{"formula": "Hf₂Ti₂Al₃", "sg": "Cmmm", "case": "V_Hf× center, periodic cell with 28 atoms", "xc": "GGA-PBEsol", "electronic density of states near the Fermi level (within about 0.4 eV) [states/eV per atom]": 0.734}
{"formula": "Pt₂BiSb", "sg": "P-6m2", "xc": "rMS-RPBEl", "electronic density of states near the Fermi level (within about 0.4 eV) [states/eV per atom]": 0.490}
{"formula": "Mg₅Rh₄Pt", "sg": "P4/mmm", "case": "Zn_Pt center, 1-in-4 replacement", "xc": "HSE", "electronic density of states near the Fermi level (within about 0.4 eV) [states/eV per atom]": 0.315}
{"formula": "V₂Sn₃Te₁₀", "sg": "C2/m", "xc": "HSE", "electronic density of states near the Fermi level (within about 0.4 eV) [states/eV per atom]": 0.412, "spin polarisation in the vicinity of the Fermi level [%]": 0.82, "max. atomic spin moment ms [μB]": 1.807}
{"formula": "TaFe₄In", "sg": "F-43m", "case": "Nᵢ× center, periodic cell with 24 atoms", "xc": "WC", "electronic density of states near the Fermi level (within about 0.4 eV) [states/eV per atom]": 0.774, "spin polarisation in the vicinity of the Fermi level [%]": -14.13, "net spin magnetization integrated over the cell [μB]": 24.48, "max. atomic spin moment ms [μB]": 1.944}
{"formula": "NbAu₂", "sg": "P6/mmm", "xc": "MVS", "electronic density of states near the Fermi level (within about 0.4 eV) [states/eV per atom]": 0.356}
{"formula": "FePd₄Co₂Pt₂", "sg": "C2/m", "xc": "GGA-PBEsol", "electronic density of states near the Fermi level (within about 0.4 eV) [states/eV per atom]": 1.085, "spin polarisation in the vicinity of the Fermi level [%]": -52.13, "max. atomic spin moment ms [μB]": 3.105, "E_mix (ref. FePd₄Pt₄ and FePd₄Co₄, both C2/m) [meV atom⁻¹]": 5.340}
{"formula": "Ta₂Te₃", "case": "sheet", "xc": "HSE", "remark": "doubtful", "electronic density of states near the Fermi level (within about 0.4 eV) [states/eV per atom]": 0.224}
{"formula": "TiMo₃Te₈", "sg": "Cm", "case": "Ti_Mo× center (site 2 of 2), periodic cell with 24 atoms", "xc": "r²SCAN", "electronic density of states near the Fermi level (within about 0.4 eV) [states/eV per atom]": 0.433}
{"formula": "Hf₅Sn₄", "sg": "P6₃/mcm", "case": "Ga_Sn center (8-fold site), 1-in-16 replacement", "xc": "HSE", "electronic density of states near the Fermi level (within about 0.4 eV) [states/eV per atom]": 0.412}
{"formula": "B6C", "sg": "R-3m", "case": "Ge substituting for B (next to 1 C), 1 in 48", "xc": "r²SCAN+SOC", "electronic density of states near the Fermi level (within about 0.4 eV) [states/eV per atom]": 0.059}
{"formula": "Hf3AlN", "sg": "Cmcm", "case": "In substituting for Al, 1 in 6", "xc": "GGA-PBEsol", "electronic density of states near the Fermi level (within about 0.4 eV) [states/eV per atom]": 0.503}
{"formula": "Ba2Ga3Sn5", "sg": "P-4m2", "case": "neutral Ba vacancy, 30-atom cell", "xc": "rev-vdW-DF2", "electronic density of states near the Fermi level (within about 0.4 eV) [states/eV per atom]": 0.438}
{"formula": "Ti4Ni3", "sg": "R-3", "case": "W substituting for Ti (site 1 of 3), 1 in 16", "xc": "r²SCAN+rVV10", "electronic density of states near the Fermi level (within about 0.4 eV) [states/eV per atom]": 1.146}
{"formula": "La8Si7Ge", "sg": "Cm", "xc": "r²SCAN", "electronic density of states near the Fermi level (within about 0.4 eV) [states/eV per atom]": 0.765, "E_mix (ref. LaGe and LaSi, both Cmcm) [meV atom⁻¹]": 2.282}
{"formula": "Sc₂ZrGa₉", "sg": "P4/mmm", "case": "Cᵢ× center, periodic cell with 48 atoms", "xc": "r²SCAN", "electronic density of states near the Fermi level (within about 0.4 eV) [states/eV per atom]": 0.335}
{"formula": "Ti₄CoPt₃Si₄", "sg": "Pm", "xc": "HSE", "electronic density of states near the Fermi level (within about 0.4 eV) [states/eV per atom]": 0.352}
{"formula": "A15 Ta₃Pt", "case": "Pd_Pt center, 1-in-8 replacement", "xc": "GGA-PBEsol", "electronic density of states near the Fermi level (within about 0.4 eV) [states/eV per atom]": 0.994}
{"formula": "NiAsS", "sg": "P213", "case": "neutral S-on-As antisite, 24-atom cell", "xc": "rVV10", "electronic density of states near the Fermi level (within about 0.4 eV) [states/eV per atom]": 0.531}
{"formula": "Pt5Cu2Ga", "sg": "Pbam", "xc": "GGA-PBEsol", "electronic density of states near the Fermi level (within about 0.4 eV) [states/eV per atom]": 0.639, "shear modulus (VRH average) [GPa]": 69.78, "isotropic Young's modulus in the Voigt–Reuss–Hill (VRH) scheme [GPa]": 190.7, "Poisson's ratio (Hill)": 0.366, "longitudinal sound velocity vl (polycrystalline) [km/s]": 4.361, "polycrystalline shear wave velocity [km/s]": 2.004}
{"formula": "Mn₃Pt₅", "sg": "P2/m", "xc": "r²SCAN", "electronic density of states near the Fermi level (within about 0.4 eV) [states/eV per atom]": 0.518, "max. atomic spin moment ms [μB]": 4.146}
{"formula": "BaMg₂Si₂", "sg": "I4/mmm", "case": "K_Ba center, 1-in-5 replacement", "xc": "OFR2", "electronic density of states near the Fermi level (within about 0.4 eV) [states/eV per atom]": 0.234}
{"formula": "MgY₂Ni", "sg": "P4/mmm", "case": "Mgᵢ× center, periodic cell with 32 atoms", "xc": "r²SCAN+rVV10", "electronic density of states near the Fermi level (within about 0.4 eV) [states/eV per atom]": 0.671}
{"formula": "Ag₂Cu₂Al", "sg": "P3m1", "case": "Au_Cu center (site 4 of 4), x_Au = 25%", "xc": "MS-B86bl", "electronic density of states near the Fermi level (within about 0.4 eV) [states/eV per atom]": 0.288}
{"formula": "Ru₃Rh₂Co₇", "sg": "P3m1", "case": "Pt_Rh center (site 2 of 2), x_Pt = 25%", "xc": "GGA-PBEsol", "electronic density of states near the Fermi level (within about 0.4 eV) [states/eV per atom]": 1.141, "spin polarisation in the vicinity of the Fermi level [%]": -12.18, "max. atomic spin moment ms [μB]": 1.792}
{"formula": "MgHfZr6", "sg": "P4/mmm", "case": "neutral Zr-on-Hf antisite, 32-atom cell", "xc": "r²SCAN+D3(BJ)+SOC", "electronic density of states near the Fermi level (within about 0.4 eV) [states/eV per atom]": 1.133}
{"formula": "TiNb₂Ge₆", "sg": "C222", "xc": "optB86b-vdW", "electronic density of states near the Fermi level (within about 0.4 eV) [states/eV per atom]": 0.334}
{"formula": "ZrTiZnGa", "sg": "I-4m2", "case": "Sc_Zr center, 1-in-8 replacement", "xc": "GGA-PBEsol", "electronic density of states near the Fermi level (within about 0.4 eV) [states/eV per atom]": 0.779}
{"formula": "MnFe₃", "sg": "P6₃/mmc", "xc": "mBEEF", "remark": "doubtful", "electronic density of states near the Fermi level (within about 0.4 eV) [states/eV per atom]": 0.893, "spin polarisation in the vicinity of the Fermi level [%]": -6.13, "max. atomic spin moment ms [μB]": 3.216}
{"formula": "L12 PtNi₃", "case": "W_Pt center, 1-in-8 replacement", "xc": "GGA-PBEsol", "electronic density of states near the Fermi level (within about 0.4 eV) [states/eV per atom]": 1.567, "spin polarisation in the vicinity of the Fermi level [%]": -31.80, "net spin magnetization integrated over the cell [μB]": 11.27, "max. atomic spin moment ms [μB]": 0.504}
{"formula": "Ba₂Ag₄SbAs₃", "sg": "P-4m2", "case": "V_Ba× center, periodic cell with 30 atoms", "xc": "r²SCAN+D3(BJ)-ATM", "remark": "doubtful: the average over energy may be far from the value at the Fermi level itself, and can even change the other way", "electronic density of states near the Fermi level (within about 0.4 eV) [states/eV per atom]": 0.387}
{"formula": "NbRuAu", "sg": "Cmcm", "case": "V_Au× center, periodic cell with 36 atoms", "xc": "HSE", "electronic density of states near the Fermi level (within about 0.4 eV) [states/eV per atom]": 0.352}